Relaxed structures from a DFT study of these cases:
- W on Ga's site with added H near the interface of amorphous Al2O3 on β-Ga2O3(-201)
- W on Ga's site near the interface of amorphous Al2O3 on β-Ga2O3(-201)

They can include metastable forms and reference structures, such as a clean host or a free molecule. Learned potentials proposed many of the starting structures, and made any amorphous part.

A periodic cell (Al48Ga59O162W, charge +1, net moment 2 μB), relaxed in r2SCAN:
270
Lattice="10.5862 0 0 0.3246 10.5813 0 0 0 25.3893" pbc="T T T"
Al 0.466 9.94 0.017
Ga 5.977 8.679 0.116
Ga 3.685 6.658 0.203
Ga 9.887 2.263 0.332
Ga 7.839 0.141 0.408
Ga 1.692 4.245 0.416
O 3.377 4.859 0.831
O 5.451 6.943 0.791
O 7.604 9.082 1.045
O 0.989 2.688 1.093
O 0.398 5.519 1.073
O 4.771 9.945 1.104
O 9.601 0.474 1.179
O 3.886 1.909 1.233
O 6.212 4.015 1.155
O 8.389 6.135 1.158
O 6.66 1.423 1.266
O 2.619 7.689 1.282
O 10.493 8.495 1.307
O 1.857 10.433 1.313
O 8.826 3.382 1.414
Ga 6.463 5.881 2.012
Ga 4.352 3.757 2.071
Ga 3.225 9.269 2.15
Ga 2.087 1.6 2.21
Ga 1.041 7.19 2.224
Ga 8.697 8.024 2.174
Ga 5.092 0.779 2.392
Ga 7.283 2.889 2.466
Ga 9.385 4.946 2.462
Ga 10.852 10.117 2.62
O 4.948 5.301 3.133
O 2.783 3.194 3.183
O 7.134 7.353 3.16
O 3.332 0.379 3.282
O 5.518 2.515 3.322
O 7.671 4.634 3.35
O 9.901 6.713 3.253
O 2.077 6.046 3.426
O 4.291 8.19 3.432
O 1.498 8.836 3.402
O 0.65 1.077 3.502
O 9.275 9.439 3.459
O 6.454 10.257 3.529
O 8.33 1.759 3.602
O 10.515 3.932 3.578
Ga 1.657 4.369 4.006
Ga 3.795 6.492 3.95
Ga 6 8.526 4.011
Ga 7.806 0.09 4.15
Ga 10.012 2.258 4.141
Ga 3.231 0.479 5.116
Ga 9.754 6.89 5.114
Ga 5.425 2.637 5.165
Ga 7.567 4.776 5.19
Ga 1.379 8.96 5.233
O 4.886 0.979 5.741
O 7.103 3.086 5.748
O 9.269 5.215 5.723
O 0.852 7.281 5.731
O 3.062 9.432 5.764
O 4.311 3.868 5.932
O 1.493 4.472 5.907
O 6.435 5.982 5.938
O 3.663 6.598 5.875
O 8.612 8.057 5.944
O 5.865 8.713 5.902
O 7.692 0.254 5.995
O 2.075 1.667 5.997
O 9.884 2.382 5.998
O 10.787 10.153 5.989
Ga 4.913 5.415 6.949
Ga 4.115 8.351 6.939
Ga 0.441 1.086 7.032
Ga 8.113 2.018 7.003
W 2.675 3.232 6.996
Ga 10.239 4.15 6.992
Ga 1.903 6.286 6.955
Ga 7.075 7.495 6.97
Ga 9.228 9.569 6.997
Ga 6.27 10.473 6.966
O 9.309 0.76 8.017
O 6.573 1.426 8.004
O 0.86 2.859 8.009
O 8.723 3.564 8.021
O 3.135 5.016 7.985
O 0.377 5.648 7.99
O 5.292 7.124 7.979
O 2.546 7.782 7.971
O 7.467 9.222 7.995
O 4.732 9.887 7.979
O 1.566 0.058 8.222
O 3.785 2.158 8.245
O 5.911 4.313 8.216
O 8.113 6.415 8.21
O 10.291 8.507 8.214
Ga 3.263 0.453 8.817
Ga 5.489 2.632 8.831
Ga 7.588 4.769 8.824
Ga 9.802 6.838 8.806
Ga 1.39 8.957 8.792
Ga 9.179 0.911 9.883
Ga 0.765 3.04 9.892
Ga 2.973 5.16 9.89
Ga 5.166 7.263 9.856
Ga 7.34 9.367 9.866
O 0.301 1.343 10.406
O 2.492 3.455 10.364
O 4.672 5.586 10.421
O 6.862 7.682 10.415
O 9.037 9.801 10.411
O 5.849 0.003 10.602
O 3.118 0.641 10.646
O 8.018 2.125 10.623
O 10.197 4.254 10.621
O 1.812 6.353 10.648
O 3.995 8.457 10.605
O 1.253 9.096 10.641
O 5.293 2.776 10.667
O 7.464 4.899 10.68
O 9.667 6.993 10.662
Ga 1.343 0.28 11.65
Ga 4.641 9.987 11.649
Ga 6.475 1.531 11.67
Ga 3.525 2.415 11.673
Ga 8.655 3.665 11.673
Ga 5.694 4.537 11.721
Ga 0.247 5.777 11.7
Ga 7.882 6.637 11.719
Ga 2.449 7.881 11.671
Ga 10.078 8.738 11.674
O 1.972 1.823 12.629
O 10.697 10.287 12.633
O 4.728 1.175 12.718
O 6.923 3.3 12.741
O 4.112 3.969 12.651
O 6.313 6.074 12.703
O 8.522 8.176 12.665
O 2.873 9.614 12.674
O 7.521 0.442 12.829
O 9.713 2.578 12.82
O 1.3 4.677 12.831
O 9.112 5.418 12.773
O 0.683 7.537 12.784
O 5.686 8.908 12.826
O 3.461 6.846 12.934
Ga 9.214 0.905 13.362
Ga 0.813 3.011 13.403
Ga 7.366 9.352 13.428
Ga 2.957 5.159 13.466
Ga 5.152 7.276 13.478
Al 2.789 9.736 14.449
Al 4.665 1.211 14.53
Al 6.883 3.384 14.547
Al 9.132 5.499 14.604
Al 0.56 7.645 14.608
O 4.45 10.149 14.935
O 6.295 1.759 14.993
O 1.292 0.258 15.138
O 8.545 3.875 15.068
O 0.187 5.973 15.107
O 9.081 0.987 15.19
O 0.735 2.929 15.224
O 5.66 4.536 15.205
O 2.163 8.237 15.161
O 2.875 5.054 15.267
O 8.004 6.683 15.31
O 5.325 7.377 15.316
O 7.26 9.494 15.26
O 3.52 2.314 15.35
O 9.981 8.76 15.395
Al 6.428 6.076 15.928
Al 1.851 1.723 16.015
Al 7.299 0.681 16.123
Al 4.059 3.899 16.101
Al 9.634 2.739 16.22
Al 5.556 9.057 16.172
Al 10.493 10.359 16.179
Al 1.352 5.156 16.45
Al 8.455 8.297 16.431
Al 2.338 8.311 16.973
O 5.637 0.136 17.056
O 0.106 1.382 17.124
O 7.965 2.265 17.059
O 10.469 4.181 17.186
O 8.718 10.205 17.238
O 1.496 6.783 17.34
O 6.742 8.079 17.337
O 3.946 9.053 17.259
O 2.643 4.169 17.428
O 6.93 5.244 17.392
O 1.036 9.464 17.448
O 2.603 1.041 17.547
O 5.09 3.512 17.661
O 9.305 7.189 17.7
Al 4.089 0.146 17.92
Al 6.969 3.401 18.093
Al 1.075 0.432 18.287
Al 8.209 5.936 18.364
Al 3.807 4.11 18.722
Al 0.321 7.414 18.687
Al 7.788 0.53 18.825
Al 10.211 4.097 18.92
O 8.458 4.247 18.99
Al 6.622 8.262 19.113
O 6.62 1.906 19.166
O 10.698 5.74 19.553
O 2.102 7.901 19.616
O 4.365 0.437 19.669
O 4.173 5.556 19.658
O 7.478 6.798 19.72
O 4.92 8.332 19.714
O 7.539 9.625 19.709
O 9.14 0.68 19.893
O 0.462 2.863 19.855
O 10.297 8.578 19.921
O 1.165 0.165 19.955
O 3.487 2.932 19.999
Al 3.604 7.168 20.112
Al 5.211 2.057 20.277
Al 1.938 3.059 20.814
Al 1.23 9.097 20.844
Al 4.409 9.705 20.795
Al 10.527 1.267 20.899
Al 9.055 9.595 20.863
O 5.815 3.713 20.966
Al 5.031 5.292 21.333
Al 0.328 5.815 21.3
Al 7.987 6.486 21.392
O 1.665 4.651 21.664
O 9.244 5.232 21.84
O 4.084 6.852 21.801
O 2.91 9.417 21.767
O 8.645 8.024 21.921
O 10.6 10.232 21.923
O 5.397 1.469 21.977
O 1.573 1.815 21.95
O 0.909 7.316 21.999
O 6.408 6.232 22.076
O 5.535 9.31 22.091
O 9.497 2.204 22.238
O 8.143 10.536 22.324
Al 6.157 0.061 22.744
Al 5.612 3.132 22.755
O 4.295 4.405 22.766
Al 5.483 7.631 22.822
Al 8.896 3.732 22.892
Al 9.262 0.64 23.207
Al 2.652 4.754 23.158
O 7.198 3.701 23.488
Al 3.105 9.4 23.552
Al 1.742 1.711 23.669
Al 0.979 7.364 23.729
Al 8.626 8.29 23.666
O 6.919 7.957 23.994
O 3.056 0.521 24.101
O 2.068 3.398 24.145
O 2.186 6.116 24.222
O 9.866 7.04 24.239
O 4.266 8.142 24.193
O 1.529 8.944 24.265
O 0.242 1.026 24.361
O 5.275 2.418 24.407
O 9.759 4.136 24.414
O 9.412 9.726 24.408
O 6.201 10.494 24.504
O 8.262 1.672 24.681
Al 4.49 0.973 25.13
Al 6.826 2.881 25.132
Al 9.583 5.656 25.288

A periodic cell (Al48Ga59O162W, charge -1), relaxed in r2SCAN:
270
Lattice="10.5862 0 0 0.3246 10.5813 0 0 0 25.3893" pbc="T T T"
Al 0.466 9.927 0.02
Ga 5.977 8.677 0.113
Ga 3.69 6.649 0.206
Ga 9.889 2.248 0.335
Ga 7.839 0.141 0.404
Ga 1.697 4.231 0.425
O 3.39 4.846 0.794
O 5.458 6.935 0.76
O 0.41 5.51 1.048
O 7.615 9.072 1.011
O 0.995 2.665 1.067
O 6.22 4.013 1.131
O 8.397 6.129 1.137
O 4.772 9.947 1.069
O 9.6 0.468 1.161
O 6.664 1.432 1.23
O 3.89 1.901 1.208
O 2.613 7.69 1.253
O 10.496 8.494 1.283
O 1.853 10.425 1.292
O 8.827 3.384 1.386
Ga 6.467 5.88 2.005
Ga 4.363 3.753 2.054
Ga 3.224 9.265 2.146
Ga 2.091 1.587 2.204
Ga 1.046 7.189 2.226
Ga 8.699 8.021 2.17
Ga 5.082 0.78 2.393
Ga 7.287 2.892 2.461
Ga 9.389 4.946 2.463
Ga 10.851 10.113 2.623
O 2.792 3.188 3.142
O 4.948 5.299 3.106
O 7.132 7.354 3.131
O 9.909 6.709 3.239
O 3.327 0.371 3.263
O 5.518 2.515 3.297
O 7.677 4.63 3.339
O 2.089 6.033 3.407
O 4.302 8.185 3.39
O 1.498 8.826 3.387
O 9.267 9.441 3.433
O 0.644 1.079 3.479
O 6.462 10.25 3.492
O 8.335 1.754 3.576
O 10.533 3.924 3.561
Ga 1.678 4.354 3.997
Ga 3.806 6.495 3.954
Ga 6.002 8.524 4.01
Ga 7.802 0.09 4.15
Ga 10.012 2.257 4.151
Ga 3.192 0.498 5.117
Ga 9.757 6.878 5.119
Ga 5.395 2.646 5.15
Ga 7.57 4.771 5.192
Ga 1.376 8.943 5.233
O 4.872 0.979 5.713
O 7.079 3.085 5.742
O 9.285 5.193 5.724
O 0.862 7.257 5.732
O 3.062 9.421 5.743
O 1.555 4.45 5.908
O 6.444 5.99 5.931
O 3.674 6.625 5.861
O 8.612 8.054 5.937
O 5.867 8.724 5.895
O 7.677 0.26 5.99
O 2.019 1.627 6.004
O 9.85 2.393 5.995
O 4.311 3.884 5.969
O 10.765 10.136 5.97
Ga 4.113 8.359 6.93
Ga 6.254 10.476 6.949
Ga 0.438 1.065 7.015
Ga 8.088 2.013 7.002
W 2.686 3.25 6.979
Ga 10.219 4.125 7.022
Ga 4.923 5.443 6.965
Ga 1.923 6.289 6.98
Ga 7.079 7.5 6.969
Ga 9.222 9.562 6.998
O 9.288 0.749 8.015
O 6.527 1.433 8.002
O 0.868 2.805 7.986
O 3.199 5.07 7.975
O 0.388 5.615 8.005
O 5.313 7.149 7.986
O 2.557 7.786 7.99
O 7.466 9.227 7.996
O 4.725 9.898 7.978
O 8.715 3.54 8.051
O 3.707 2.204 8.238
O 5.911 4.321 8.24
O 8.112 6.411 8.221
O 10.281 8.494 8.227
O 1.537 0.041 8.251
Ga 3.236 0.442 8.808
Ga 5.46 2.648 8.835
Ga 7.589 4.766 8.841
Ga 9.806 6.818 8.815
Ga 1.381 8.94 8.809
Ga 9.18 0.914 9.874
Ga 0.772 3.049 9.861
Ga 2.977 5.171 9.859
Ga 5.171 7.269 9.855
Ga 7.344 9.368 9.86
O 0.293 1.363 10.432
O 2.485 3.476 10.393
O 6.862 7.691 10.45
O 9.034 9.81 10.443
O 4.667 5.601 10.456
O 5.855 0 10.626
O 3.116 0.657 10.649
O 8.02 2.12 10.648
O 10.202 4.248 10.639
O 3.999 8.459 10.629
O 5.276 2.778 10.677
O 7.462 4.903 10.708
O 1.818 6.351 10.669
O 9.664 6.992 10.685
O 1.247 9.098 10.669
Ga 1.34 0.286 11.649
Ga 4.64 9.992 11.646
Ga 6.472 1.531 11.668
Ga 3.518 2.424 11.678
Ga 8.657 3.662 11.673
Ga 5.691 4.545 11.73
Ga 0.252 5.772 11.698
Ga 7.887 6.637 11.731
Ga 2.452 7.881 11.675
Ga 10.08 8.738 11.684
O 4.725 1.18 12.734
O 1.978 1.817 12.66
O 4.119 3.964 12.687
O 6.322 6.071 12.743
O 8.531 8.172 12.701
O 2.875 9.622 12.687
O 10.703 10.286 12.665
O 6.916 3.299 12.757
O 9.114 5.415 12.796
O 0.684 7.536 12.805
O 7.508 0.455 12.864
O 9.7 2.591 12.856
O 1.292 4.687 12.865
O 5.674 8.921 12.858
O 3.454 6.859 12.967
Ga 9.21 0.907 13.36
Ga 0.812 3.011 13.403
Ga 7.364 9.354 13.425
Ga 2.959 5.162 13.467
Ga 5.153 7.278 13.481
Al 4.662 1.216 14.531
Al 6.877 3.385 14.547
Al 2.786 9.739 14.451
Al 9.131 5.497 14.611
Al 0.558 7.645 14.609
O 6.287 1.766 15.022
O 4.443 10.16 14.963
O 8.532 3.878 15.099
O 10.767 5.977 15.132
O 1.289 0.253 15.161
O 9.079 0.991 15.201
O 0.733 2.928 15.236
O 5.656 4.534 15.225
O 2.16 8.242 15.173
O 2.873 5.057 15.279
O 8.007 6.68 15.334
O 5.323 7.378 15.333
O 7.259 9.495 15.27
O 3.519 2.314 15.367
O 9.983 8.758 15.41
Al 6.424 6.074 15.931
Al 1.851 1.725 16.019
Al 7.304 0.674 16.12
Al 4.056 3.902 16.102
Al 9.634 2.734 16.222
Al 5.559 9.057 16.174
Al 10.496 10.359 16.179
Al 1.35 5.156 16.449
Al 8.455 8.297 16.43
Al 2.338 8.311 16.975
O 5.643 0.129 17.075
O 0.103 1.38 17.135
O 7.971 2.251 17.087
O 10.468 4.18 17.193
O 8.722 10.201 17.24
O 6.747 8.081 17.346
O 3.944 9.051 17.27
O 2.638 4.167 17.438
O 6.919 5.247 17.406
O 1.502 6.782 17.35
O 1.034 9.458 17.46
O 2.6 1.04 17.554
O 5.087 3.508 17.671
O 9.307 7.19 17.707
Al 4.087 0.143 17.919
Al 6.967 3.403 18.1
Al 1.073 0.428 18.29
Al 8.205 5.942 18.365
Al 3.804 4.11 18.725
Al 0.323 7.42 18.687
Al 7.796 0.544 18.812
Al 10.211 4.103 18.924
O 8.458 4.255 18.994
Al 6.627 8.274 19.115
O 6.621 1.91 19.174
O 10.704 5.745 19.555
O 2.103 7.904 19.618
O 4.361 0.441 19.666
O 4.172 5.56 19.652
O 7.48 6.808 19.723
O 4.922 8.338 19.706
O 7.545 9.637 19.704
O 9.151 0.688 19.878
O 0.464 2.869 19.855
O 10.298 8.583 19.918
O 1.172 0.166 19.957
O 3.483 2.935 20.002
Al 3.608 7.174 20.107
Al 5.207 2.061 20.274
Al 1.936 3.064 20.819
Al 1.229 9.097 20.85
Al 4.411 9.709 20.792
Al 10.531 1.269 20.899
Al 9.056 9.606 20.862
O 5.813 3.717 20.955
Al 5.031 5.296 21.331
Al 0.328 5.82 21.302
Al 7.989 6.495 21.394
O 1.666 4.656 21.662
O 9.242 5.236 21.827
O 4.091 6.857 21.789
O 2.916 9.419 21.762
O 1.574 1.815 21.948
O 8.646 8.032 21.921
O 10.602 10.235 21.913
O 5.395 1.47 21.965
O 0.907 7.327 21.99
O 6.409 6.232 22.07
O 5.554 9.31 22.067
O 9.501 2.207 22.221
O 8.148 10.558 22.298
Al 6.166 0.065 22.73
Al 5.612 3.13 22.753
O 4.293 4.403 22.753
Al 5.486 7.639 22.819
Al 8.896 3.729 22.884
Al 9.262 0.645 23.209
Al 2.653 4.752 23.163
O 7.199 3.695 23.472
Al 3.106 9.402 23.552
Al 1.744 1.709 23.672
Al 0.982 7.364 23.727
Al 8.63 8.279 23.675
O 6.921 7.955 23.979
O 3.063 0.523 24.084
O 2.07 3.395 24.135
O 2.193 6.125 24.194
O 9.87 7.03 24.224
O 4.272 8.155 24.168
O 1.527 8.947 24.246
O 0.243 1.018 24.344
O 5.279 2.411 24.391
O 9.766 4.14 24.385
O 9.417 9.721 24.386
O 6.21 10.493 24.479
O 8.272 1.664 24.652
Al 4.501 0.959 25.128
Al 6.829 2.869 25.134
Al 9.591 5.644 25.283

A periodic cell (Al48Ga59O162W, net moment 3 μB), relaxed in r2SCAN:
270
Lattice="10.5862 0 0 0.3246 10.5813 0 0 0 25.3893" pbc="T T T"
Al 0.461 9.936 0.021
Ga 5.968 8.68 0.117
Ga 3.677 6.656 0.213
Ga 9.877 2.253 0.341
Ga 7.825 0.142 0.408
Ga 1.687 4.235 0.436
O 3.374 4.855 0.821
O 5.447 6.939 0.777
O 7.602 9.075 1.03
O 0.981 2.672 1.082
O 0.397 5.516 1.066
O 4.764 9.954 1.096
O 9.589 0.466 1.17
O 3.877 1.913 1.237
O 6.201 4.018 1.157
O 8.387 6.132 1.154
O 6.649 1.43 1.257
O 2.608 7.696 1.272
O 10.487 8.49 1.301
O 1.848 10.43 1.306
O 8.803 3.385 1.393
Ga 6.452 5.88 2.014
Ga 4.338 3.76 2.085
Ga 2.074 1.6 2.228
Ga 1.04 7.188 2.234
Ga 8.69 8.021 2.176
Ga 3.214 9.275 2.158
Ga 5.07 0.787 2.412
Ga 7.269 2.891 2.475
Ga 9.374 4.944 2.468
Ga 10.84 10.11 2.619
O 4.938 5.309 3.121
O 7.123 7.354 3.148
O 2.759 3.21 3.168
O 3.319 0.381 3.291
O 5.505 2.518 3.327
O 9.895 6.711 3.251
O 7.662 4.632 3.351
O 2.077 6.039 3.414
O 4.294 8.185 3.404
O 1.491 8.835 3.398
O 9.26 9.438 3.448
O 0.623 1.074 3.475
O 6.455 10.252 3.507
O 8.326 1.754 3.586
O 10.511 3.921 3.555
Ga 1.643 4.371 4.046
Ga 3.789 6.497 3.958
Ga 5.992 8.528 4.012
Ga 7.796 0.092 4.152
Ga 10.006 2.256 4.15
Ga 3.201 0.496 5.147
Ga 9.753 6.887 5.12
Ga 5.405 2.644 5.185
Ga 7.558 4.769 5.199
Ga 1.382 8.962 5.238
O 4.891 0.967 5.722
O 7.099 3.075 5.741
O 9.257 5.216 5.721
O 0.842 7.294 5.735
O 3.076 9.409 5.739
O 2.003 1.621 5.949
O 4.321 3.911 5.905
O 1.434 4.556 5.904
O 6.436 5.983 5.941
O 3.676 6.622 5.859
O 8.611 8.057 5.943
O 5.873 8.712 5.893
O 7.688 0.251 5.991
O 9.86 2.385 5.993
O 10.776 10.148 5.979
Ga 4.109 8.339 6.93
Ga 0.473 1.092 7.003
Ga 8.121 2.021 7.004
W 2.675 3.27 7
Ga 10.255 4.156 6.987
Ga 4.901 5.417 6.954
Ga 1.89 6.274 6.956
Ga 7.071 7.497 6.964
Ga 9.229 9.574 6.992
Ga 6.261 10.479 6.971
O 9.319 0.758 8.01
O 6.592 1.421 8.012
O 0.837 2.862 8.003
O 8.721 3.571 8.018
O 3.149 5.109 7.988
O 0.359 5.654 8.018
O 5.302 7.125 7.98
O 2.533 7.794 7.961
O 7.471 9.223 7.994
O 4.741 9.848 7.983
O 1.555 0.054 8.238
O 3.826 2.083 8.246
O 5.902 4.308 8.226
O 8.096 6.422 8.222
O 10.274 8.515 8.227
Ga 3.267 0.438 8.795
Ga 5.469 2.618 8.821
Ga 7.58 4.765 8.816
Ga 9.787 6.841 8.808
Ga 1.381 8.957 8.787
Ga 5.177 7.26 9.847
Ga 9.194 0.91 9.867
Ga 0.78 3.04 9.867
Ga 2.989 5.165 9.865
Ga 7.349 9.367 9.857
O 0.305 1.352 10.421
O 2.501 3.464 10.37
O 4.681 5.593 10.443
O 6.867 7.688 10.43
O 9.04 9.808 10.424
O 3.121 0.627 10.646
O 8.037 2.116 10.633
O 10.215 4.243 10.636
O 4.006 8.446 10.615
O 1.254 9.088 10.646
O 6.185 10.578 10.609
O 5.309 2.777 10.675
O 7.476 4.897 10.683
O 1.827 6.343 10.664
O 9.669 6.991 10.671
Ga 1.355 0.278 11.638
Ga 4.646 9.984 11.64
Ga 6.485 1.528 11.661
Ga 3.535 2.412 11.656
Ga 8.668 3.659 11.666
Ga 5.703 4.531 11.716
Ga 0.26 5.769 11.693
Ga 7.892 6.633 11.717
Ga 2.458 7.875 11.668
Ga 10.087 8.736 11.673
O 1.988 1.817 12.636
O 10.709 10.284 12.641
O 4.736 1.171 12.719
O 6.936 3.299 12.745
O 4.124 3.958 12.662
O 6.327 6.068 12.715
O 8.531 8.173 12.674
O 2.878 9.606 12.677
O 7.523 0.447 12.842
O 9.715 2.582 12.839
O 1.303 4.679 12.849
O 9.121 5.415 12.779
O 0.688 7.533 12.789
O 5.686 8.911 12.837
O 3.465 6.847 12.95
Ga 9.222 0.903 13.355
Ga 0.824 3.004 13.397
Ga 7.37 9.351 13.421
Ga 2.969 5.152 13.46
Ga 5.161 7.272 13.471
Al 2.794 9.733 14.445
Al 4.669 1.211 14.522
Al 6.888 3.382 14.542
Al 9.139 5.495 14.602
Al 0.565 7.642 14.604
O 4.453 10.152 14.944
O 6.297 1.76 15.002
O 1.298 0.252 15.146
O 8.546 3.874 15.082
O 0.191 5.973 15.117
O 9.086 0.985 15.191
O 0.741 2.923 15.225
O 5.666 4.532 15.21
O 2.167 8.236 15.164
O 2.882 5.051 15.268
O 8.013 6.679 15.317
O 5.333 7.375 15.316
O 7.265 9.492 15.259
O 3.527 2.311 15.356
O 9.988 8.756 15.399
Al 6.433 6.072 15.924
Al 1.858 1.72 16.013
Al 7.308 0.675 16.116
Al 4.064 3.898 16.099
Al 9.642 2.734 16.217
Al 5.563 9.055 16.168
Al 10.501 10.356 16.176
Al 1.359 5.155 16.446
Al 8.461 8.295 16.427
Al 2.342 8.309 16.97
O 5.646 0.13 17.064
O 0.11 1.378 17.126
O 7.973 2.254 17.072
O 10.476 4.177 17.188
O 8.725 10.2 17.235
O 1.505 6.781 17.346
O 6.749 8.079 17.338
O 3.95 9.05 17.261
O 2.646 4.168 17.43
O 6.929 5.245 17.395
O 2.607 1.038 17.549
O 1.04 9.459 17.453
O 5.093 3.511 17.665
O 9.31 7.189 17.703
Al 4.094 0.142 17.919
Al 6.972 3.401 18.093
Al 1.078 0.429 18.288
Al 8.209 5.94 18.363
Al 3.808 4.11 18.724
Al 0.326 7.418 18.688
Al 7.793 0.538 18.816
Al 10.216 4.1 18.92
O 8.462 4.251 18.988
Al 6.626 8.268 19.112
O 6.622 1.91 19.171
O 10.704 5.742 19.556
O 2.103 7.903 19.621
O 4.366 0.439 19.668
O 4.173 5.557 19.659
O 7.48 6.803 19.72
O 4.922 8.335 19.712
O 7.543 9.631 19.704
O 9.145 0.686 19.886
O 0.464 2.868 19.858
O 10.298 8.581 19.921
O 1.168 0.169 19.957
O 3.487 2.934 20.003
Al 3.607 7.171 20.112
Al 5.213 2.061 20.281
Al 1.939 3.063 20.821
Al 1.229 9.1 20.849
Al 4.41 9.708 20.796
Al 10.527 1.271 20.901
Al 9.054 9.602 20.863
O 5.814 3.715 20.97
Al 5.03 5.294 21.338
Al 0.327 5.817 21.304
Al 7.986 6.492 21.393
O 1.665 4.654 21.67
O 9.241 5.235 21.836
O 4.086 6.856 21.799
O 2.912 9.422 21.769
O 8.643 8.029 21.923
O 10.598 10.236 21.919
O 5.393 1.471 21.979
O 1.572 1.818 21.956
O 0.905 7.321 21.999
O 6.407 6.234 22.075
O 5.543 9.312 22.083
O 9.495 2.207 22.233
O 8.141 10.548 22.313
Al 6.159 0.064 22.744
Al 5.609 3.132 22.764
O 4.291 4.405 22.767
Al 5.482 7.637 22.824
Al 8.892 3.732 22.894
Al 9.258 0.643 23.21
Al 2.649 4.755 23.17
O 7.194 3.702 23.492
Al 3.103 9.406 23.558
Al 1.738 1.714 23.679
Al 0.978 7.367 23.732
Al 8.624 8.285 23.672
O 6.916 7.957 23.99
O 3.056 0.527 24.102
O 2.063 3.401 24.15
O 2.192 6.128 24.214
O 9.865 7.035 24.236
O 4.267 8.154 24.186
O 1.524 8.949 24.258
O 0.236 1.023 24.356
O 5.273 2.416 24.41
O 9.759 4.14 24.404
O 9.41 9.723 24.398
O 6.202 10.495 24.501
O 8.258 1.666 24.671
Al 4.491 0.97 25.145
Al 6.823 2.881 25.148
Al 9.583 5.652 25.291
